crystal & symmetry & method & result \\
\hline
orthorhombic intermetallic Sc5TaCo6 & Immm, #71 & r²SCAN + spin-orbit coupling & magnetic anisotropy constant 0.27 MJ/m³; magnetic anisotropy energy 0.052 meV per magnetic atom; spin magnetisation 0.17 T \\
monoclinic C8H9N3O3 & P21, #4 & r²SCAN+rVV10 & electrons per atom (filled shells, N 2p) 3.1; band centre from the valence band top (filled shells, N 2p) -5.94 eV \\